Relaxed structures from a DFT study of Mn on In's site at the In core of the Lomer edge dislocation in InP (F-43m)

They can include metastable forms and reference structures, such as a clean host or a free molecule. Learned potentials proposed many of the starting structures, and made any amorphous part.

The defect in the dipole's cell (In279MnP280, net moment 4 μB), relaxed in r2SCAN:
560
Lattice="20.6708 -20.9767 -2.0937 20.6722 20.9767 2.0832 0 0 16.707" pbc="T T T"
In 20.707 -18.764 -0.005
P 22.862 -17.259 -0.006
P 18.731 -17.211 -0.005
In 21.263 -12.775 -0.007
In 25.397 -12.804 -0.009
In 17.209 -12.649 -0.005
In 13.132 -12.449 -0.004
P 23.347 -11.262 -0.008
P 27.553 -11.345 -0.007
P 19.283 -11.203 -0.006
P 11.022 -11.098 -0.003
P 15.233 -11.101 -0.004
In 8.944 -6.93 0.003
In 13.096 -6.926 -0.001
In 17.182 -6.829 -0.007
In 21.195 -6.739 -0.007
In 25.353 -6.733 -0.007
In 29.581 -6.648 -0.008
In 33.807 -6.648 -0.009
P 11.018 -5.557 0.013
P 6.946 -5.421 -0.011
P 15.104 -5.429 -0.008
P 19.119 -5.225 -0.008
P 23.232 -5.223 -0.007
P 27.412 -5.173 -0.008
P 35.976 -5.173 -0.009
P 31.694 -5.058 -0.008
In 9.652 -1.211 0.021
In 12.385 -1.213 0.017
In 1.575 -0.765 0
In 5.728 -0.846 -0.001
In 16.312 -0.844 -0.003
In 20.469 -0.765 -0.005
In 24.681 -0.734 -0.006
In 38.707 -0.734 -0.01
In 28.965 -0.646 -0.007
In 34.423 -0.646 -0.009
P 20.233 -20.209 2.083
In 23.125 -15.784 2.083
In 19.005 -15.745 2.083
P 25.28 -14.309 2.082
P 21.112 -14.25 2.083
P 17.12 -14.083 2.084
In 19.295 -9.755 2.082
In 23.362 -9.76 2.082
In 27.547 -9.795 2.081
In 11.022 -9.695 2.086
In 15.221 -9.699 2.085
P 8.918 -8.333 2.091
P 13.124 -8.33 2.087
P 17.27 -8.253 2.082
P 25.449 -8.253 2.081
P 21.312 -8.219 2.082
P 29.621 -8.203 2.081
In 11.021 -4.13 2.088
In 7.064 -4.017 2.088
In 14.981 -4.018 2.086
In 18.894 -3.764 2.083
In 23.012 -3.738 2.082
In 27.26 -3.66 2.081
In 36.128 -3.66 2.079
In 31.694 -3.507 2.08
P 9.072 -2.58 2.092
P 12.972 -2.582 2.089
P 5.257 -2.279 2.088
P 16.786 -2.278 2.084
P 20.878 -2.22 2.083
P 25.043 -2.206 2.082
P 38.344 -2.206 2.078
P 29.363 -2.114 2.081
P 34.025 -2.114 2.08
In 8.505 2.013 2.088
In 13.537 2.009 2.085
In 4.215 2.182 2.088
In 17.829 2.182 2.084
In 22.009 2.213 2.083
In 26.102 2.251 2.082
In 37.286 2.25 2.078
In 29.918 2.759 2.081
In 33.471 2.759 2.08
P 11.022 3.213 2.086
P 6.46 3.615 2.088
P 15.583 3.612 2.085
P 19.853 3.718 2.083
P 23.984 3.765 2.082
P 27.809 4.07 2.081
P 35.579 4.071 2.079
P 31.694 4.472 2.081
In 8.944 8.014 2.086
In 13.102 8.014 2.085
In 17.318 8.171 2.081
In 21.455 8.204 2.081
In 25.506 8.328 2.08
In 29.583 8.528 2.081
P 11.023 9.611 2.085
P 15.163 9.632 2.084
P 19.368 9.713 2.082
P 23.434 9.777 2.079
P 27.482 9.876 2.081
In 17.365 14.244 2.084
In 21.522 14.239 2.082
In 25.539 14.155 2.075
P 19.485 15.754 2.083
P 23.597 15.753 2.08
In 20.707 -18.764 4.172
P 22.862 -17.259 4.171
P 18.731 -17.211 4.172
In 21.263 -12.774 4.172
In 25.397 -12.804 4.173
In 17.211 -12.65 4.173
In 13.132 -12.449 4.173
P 23.347 -11.262 4.171
P 27.553 -11.344 4.17
P 19.283 -11.201 4.173
P 11.022 -11.099 4.174
P 15.235 -11.103 4.173
In 8.95 -6.92 4.174
In 13.094 -6.921 4.173
In 17.189 -6.835 4.173
In 21.199 -6.741 4.171
In 25.355 -6.734 4.17
In 29.582 -6.649 4.169
In 33.806 -6.649 4.168
P 11.022 -5.542 4.174
P 6.932 -5.437 4.175
P 15.111 -5.438 4.173
P 19.124 -5.228 4.172
P 23.235 -5.224 4.171
P 27.414 -5.173 4.17
P 35.974 -5.174 4.168
P 31.694 -5.058 4.169
In 9.654 -1.223 4.173
In 12.392 -1.226 4.174
In 1.572 -0.766 4.176
In 5.727 -0.846 4.176
In 16.316 -0.846 4.173
In 20.472 -0.766 4.172
In 24.683 -0.734 4.17
In 38.705 -0.734 4.167
In 28.966 -0.646 4.169
In 34.422 -0.646 4.168
P 7.938 0.619 4.175
P 14.106 0.618 4.173
P 3.756 0.737 4.176
P 18.288 0.737 4.172
P 22.482 0.768 4.171
P 26.698 0.828 4.17
P 36.69 0.828 4.167
P 30.577 1.377 4.169
P 32.81 1.377 4.169
In 11.022 4.808 4.174
In 6.654 5.108 4.175
In 15.389 5.106 4.173
In 19.591 5.194 4.172
In 23.711 5.232 4.171
In 27.696 5.506 4.169
In 35.692 5.506 4.168
In 31.694 5.827 4.169
P 8.921 6.448 4.175
P 13.124 6.448 4.174
P 17.435 6.666 4.173
P 21.605 6.729 4.171
P 25.596 6.894 4.169
P 29.588 7.135 4.169
P 33.8 7.135 4.168
In 11.023 11.173 4.174
In 15.17 11.182 4.173
In 19.354 11.216 4.171
In 23.423 11.225 4.168
In 27.493 11.277 4.171
P 17.267 12.723 4.172
P 25.448 12.729 4.164
P 13.096 12.774 4.173
P 21.403 12.758 4.17
In 19.705 17.239 4.172
In 23.822 17.212 4.171
P 21.838 18.757 4.171
P 20.235 -20.209 6.26
In 23.128 -15.786 6.261
In 19.006 -15.746 6.261
P 21.114 -14.251 6.26
P 25.285 -14.315 6.261
P 17.12 -14.084 6.262
In 19.295 -9.754 6.262
In 23.362 -9.759 6.26
In 27.547 -9.795 6.259
In 11.022 -9.694 6.262
In 15.221 -9.698 6.26
P 8.918 -8.333 6.258
P 13.124 -8.33 6.259
P 17.27 -8.253 6.264
P 25.45 -8.253 6.259
P 21.312 -8.218 6.261
P 29.621 -8.203 6.258
In 11.021 -4.13 6.259
In 7.064 -4.017 6.261
In 14.981 -4.019 6.26
In 18.894 -3.764 6.26
In 23.012 -3.738 6.259
In 27.26 -3.66 6.258
In 36.128 -3.66 6.256
In 31.694 -3.507 6.257
P 9.072 -2.58 6.254
P 12.972 -2.582 6.259
P 5.257 -2.279 6.264
P 16.786 -2.278 6.261
P 20.878 -2.22 6.26
P 25.043 -2.206 6.259
P 38.344 -2.206 6.255
P 29.363 -2.114 6.258
P 34.025 -2.114 6.256
In 8.505 2.013 6.262
In 13.537 2.009 6.261
In 4.215 2.182 6.265
In 17.83 2.182 6.26
In 22.009 2.213 6.26
In 26.102 2.251 6.259
In 37.286 2.251 6.255
In 29.917 2.759 6.257
In 33.471 2.76 6.257
P 11.022 3.213 6.262
P 6.46 3.615 6.263
P 15.583 3.612 6.261
P 19.853 3.718 6.26
P 23.984 3.766 6.26
P 27.809 4.071 6.258
P 35.579 4.071 6.257
P 31.694 4.473 6.257
In 8.944 8.014 6.263
In 13.101 8.014 6.262
In 17.318 8.171 6.264
In 21.455 8.205 6.261
In 25.503 8.326 6.259
In 29.583 8.528 6.258
P 11.023 9.611 6.262
P 15.163 9.632 6.262
P 19.368 9.714 6.262
P 23.434 9.78 6.259
P 27.479 9.873 6.258
In 25.527 14.143 6.258
In 17.362 14.242 6.261
In 21.516 14.236 6.26
P 23.591 15.748 6.259
P 19.481 15.753 6.26
In 20.711 -18.764 8.349
P 22.869 -17.264 8.349
P 18.734 -17.213 8.349
In 21.263 -12.775 8.349
In 25.398 -12.805 8.348
In 17.209 -12.649 8.35
P 23.348 -11.263 8.348
P 27.554 -11.345 8.347
P 19.283 -11.203 8.35
P 15.233 -11.101 8.35
In 8.944 -6.93 8.346
In 13.097 -6.926 8.347
In 21.195 -6.738 8.349
In 25.353 -6.733 8.348
In 29.581 -6.648 8.346
In 33.807 -6.648 8.345
P 11.018 -5.557 8.335
P 23.232 -5.223 8.349
P 27.412 -5.173 8.347
P 35.975 -5.173 8.345
P 31.694 -5.057 8.346
In 9.652 -1.21 8.325
In 12.386 -1.213 8.331
In 16.312 -0.844 8.348
In 20.469 -0.765 8.348
In 24.681 -0.734 8.347
In 38.707 -0.734 8.344
In 28.965 -0.646 8.346
In 34.422 -0.646 8.345
P 7.932 0.623 8.348
P 18.284 0.738 8.349
P 22.479 0.768 8.348
P 26.696 0.828 8.347
P 36.691 0.828 8.344
P 30.577 1.376 8.345
P 32.81 1.377 8.345
In 11.021 4.811 8.348
In 23.709 5.231 8.349
In 27.695 5.506 8.347
In 35.692 5.506 8.345
In 31.694 5.827 8.346
P 21.602 6.727 8.349
P 25.595 6.893 8.348
P 29.587 7.135 8.346
P 33.8 7.134 8.345
In 27.493 11.278 8.346
P 21.404 12.759 8.35
In 19.705 17.239 8.349
In 23.822 17.212 8.348
P 21.838 18.757 8.348
In 13.132 -12.449 8.35
P 11.022 -11.098 8.351
In 17.182 -6.829 8.352
P 6.947 -5.421 8.36
P 15.104 -5.429 8.355
P 19.119 -5.224 8.351
In 1.575 -0.765 8.353
In 5.729 -0.846 8.352
P 14.106 0.623 8.352
P 3.758 0.738 8.353
In 6.659 5.098 8.358
In 15.383 5.096 8.356
In 19.588 5.192 8.35
P 8.92 6.449 8.351
P 13.123 6.448 8.35
P 17.428 6.66 8.353
In 11.023 11.173 8.351
In 15.169 11.182 8.351
In 19.355 11.218 8.35
In 23.424 11.226 8.35
P 17.267 12.723 8.35
P 25.448 12.73 8.353
P 13.095 12.774 8.351
P 20.25 -20.213 10.437
In 23.128 -15.786 10.436
In 19.006 -15.745 10.437
P 21.114 -14.252 10.437
P 25.285 -14.315 10.435
P 17.12 -14.084 10.438
In 19.294 -9.755 10.438
In 23.362 -9.759 10.436
In 27.547 -9.795 10.435
In 11.021 -9.694 10.439
In 15.219 -9.697 10.438
P 8.921 -8.327 10.44
P 13.122 -8.328 10.438
P 17.269 -8.253 10.439
P 25.449 -8.253 10.435
P 21.312 -8.218 10.437
P 29.621 -8.203 10.434
In 11.013 -4.16 10.423
In 7.114 -3.983 10.437
In 14.971 -4.009 10.444
In 18.882 -3.759 10.439
In 23.005 -3.735 10.437
In 27.256 -3.659 10.435
In 36.132 -3.659 10.433
In 31.694 -3.507 10.434
P 12.942 -2.585 10.418
P 9.133 -2.528 10.446
P 5.282 -2.27 10.449
P 16.772 -2.268 10.444
P 20.867 -2.217 10.438
P 25.038 -2.205 10.436
P 38.351 -2.206 10.433
P 29.361 -2.114 10.435
P 34.027 -2.115 10.433
In 13.506 2 10.446
In 4.227 2.181 10.442
In 17.816 2.181 10.437
In 22.003 2.213 10.437
In 26.099 2.251 10.436
In 37.288 2.25 10.432
In 29.917 2.759 10.434
In 33.47 2.759 10.434
P 11.017 3.219 10.434
P 6.478 3.599 10.444
P 15.563 3.597 10.445
P 19.844 3.713 10.438
P 23.98 3.764 10.437
P 27.808 4.069 10.435
P 35.579 4.07 10.434
P 31.693 4.472 10.434
In 8.944 8.013 10.44
In 13.1 8.014 10.439
In 17.318 8.173 10.439
In 21.454 8.204 10.438
In 25.506 8.329 10.436
In 29.583 8.528 10.435
P 11.022 9.611 10.439
P 15.162 9.632 10.439
P 19.368 9.714 10.438
P 23.434 9.778 10.439
P 27.482 9.876 10.436
In 17.365 14.244 10.439
In 21.523 14.239 10.438
In 25.539 14.156 10.443
P 19.485 15.754 10.438
P 23.598 15.754 10.439
In 8.519 1.978 10.456
In 20.711 -18.764 12.525
P 22.869 -17.264 12.523
P 18.734 -17.213 12.525
In 21.263 -12.775 12.525
In 25.397 -12.805 12.523
In 17.209 -12.649 12.526
In 13.132 -12.449 12.527
P 23.348 -11.263 12.524
P 27.554 -11.345 12.523
P 19.283 -11.203 12.526
P 11.022 -11.098 12.527
P 15.233 -11.102 12.526
In 8.946 -6.92 12.528
In 13.091 -6.924 12.527
In 17.183 -6.83 12.526
In 21.195 -6.739 12.525
In 25.353 -6.733 12.524
In 29.581 -6.648 12.523
In 33.808 -6.648 12.522
P 11.021 -5.543 12.527
P 6.954 -5.405 12.528
P 15.103 -5.432 12.527
P 19.119 -5.225 12.525
P 23.231 -5.222 12.524
P 27.412 -5.173 12.523
P 35.977 -5.173 12.521
P 31.694 -5.058 12.522
Mn 9.381 -1.45 12.526
In 12.219 -1.342 12.527
In 1.596 -0.765 12.53
In 5.794 -0.822 12.529
In 16.233 -0.838 12.526
In 20.438 -0.764 12.525
In 24.669 -0.733 12.524
In 38.715 -0.734 12.521
In 28.961 -0.646 12.523
In 34.425 -0.645 12.522
P 8.081 0.539 12.529
P 13.948 0.552 12.527
P 3.792 0.73 12.53
P 18.232 0.726 12.525
P 22.458 0.763 12.525
P 26.688 0.826 12.524
P 36.696 0.827 12.521
P 30.576 1.376 12.522
P 32.81 1.376 12.522
In 11.021 4.808 12.528
In 6.659 5.097 12.529
In 15.383 5.101 12.526
In 19.587 5.192 12.525
In 23.709 5.232 12.525
In 27.695 5.506 12.523
In 35.692 5.506 12.521
In 31.694 5.826 12.522
P 8.92 6.447 12.528
P 13.122 6.448 12.527
P 17.43 6.662 12.526
P 21.602 6.726 12.525
P 25.595 6.893 12.524
P 29.588 7.134 12.523
P 33.8 7.134 12.521
In 11.023 11.173 12.528
In 15.17 11.183 12.527
In 19.356 11.219 12.526
In 23.427 11.229 12.526
In 27.497 11.28 12.524
P 17.268 12.724 12.527
P 25.452 12.732 12.529
P 13.096 12.774 12.527
P 21.406 12.76 12.526
In 19.715 17.242 12.526
In 23.845 17.221 12.526
P 21.853 18.758 12.526
P 20.235 -20.209 14.613
In 23.128 -15.787 14.611
In 19.006 -15.746 14.613
P 21.114 -14.252 14.612
P 25.285 -14.315 14.61
P 17.12 -14.084 14.614
In 19.294 -9.755 14.613
In 23.362 -9.759 14.612
In 27.547 -9.795 14.611
In 11.021 -9.694 14.616
In 15.219 -9.697 14.614
P 8.921 -8.327 14.616
P 13.122 -8.328 14.616
P 17.269 -8.253 14.613
P 25.449 -8.253 14.611
P 21.311 -8.218 14.613
P 29.621 -8.203 14.611
In 11.013 -4.16 14.632
In 7.114 -3.983 14.62
In 14.971 -4.008 14.609
In 18.882 -3.759 14.612
In 23.005 -3.735 14.612
In 27.256 -3.659 14.611
In 36.133 -3.659 14.61
In 31.694 -3.507 14.61
P 12.942 -2.585 14.637
P 9.133 -2.528 14.607
P 5.282 -2.27 14.61
P 16.772 -2.268 14.607
P 20.867 -2.217 14.612
P 25.038 -2.205 14.612
P 38.351 -2.206 14.608
P 29.361 -2.114 14.611
P 34.027 -2.115 14.61
In 8.519 1.979 14.601
In 13.505 2 14.607
In 4.227 2.181 14.617
In 17.816 2.181 14.613
In 22.003 2.213 14.613
In 26.099 2.25 14.612
In 37.288 2.25 14.609
In 29.917 2.759 14.611
In 33.47 2.759 14.61
P 11.017 3.219 14.621
P 6.478 3.599 14.613
P 15.563 3.596 14.607
P 19.844 3.713 14.612
P 23.98 3.763 14.612
P 27.808 4.069 14.611
P 35.579 4.07 14.61
P 31.694 4.472 14.611
In 8.944 8.013 14.616
In 13.1 8.014 14.616
In 17.318 8.173 14.614
In 21.454 8.204 14.613
In 25.507 8.328 14.612
In 29.584 8.527 14.611
P 11.022 9.611 14.616
P 15.162 9.632 14.615
P 19.369 9.714 14.614
P 23.434 9.777 14.612
P 27.483 9.875 14.612
In 17.367 14.245 14.615
In 21.527 14.241 14.613
In 25.549 14.165 14.612
P 19.488 15.755 14.614
P 23.602 15.756 14.613
P 7.932 0.623 16.709
P 14.106 0.623 16.701
P 3.758 0.738 16.706
P 18.284 0.738 16.702
P 22.479 0.768 16.701
P 26.696 0.828 16.7
P 36.691 0.828 16.697
P 30.577 1.376 16.699
P 32.81 1.377 16.699
In 11.021 4.811 16.707
In 6.659 5.098 16.699
In 15.383 5.096 16.697
In 19.588 5.19 16.7
In 23.71 5.231 16.7
In 27.695 5.505 16.699
In 35.692 5.505 16.698
In 31.694 5.826 16.699
P 8.92 6.448 16.705
P 13.123 6.448 16.704
P 17.428 6.659 16.699
P 21.602 6.725 16.7
P 25.595 6.893 16.7
P 29.588 7.134 16.7
P 33.8 7.134 16.698
In 11.023 11.173 16.704
In 15.17 11.183 16.703
In 19.356 11.218 16.702
In 23.427 11.228 16.698
In 27.497 11.28 16.699
P 17.268 12.723 16.702
P 25.452 12.732 16.695
P 13.096 12.774 16.704
P 21.406 12.76 16.7
In 19.715 17.242 16.702
In 23.844 17.22 16.701
P 21.853 18.758 16.701
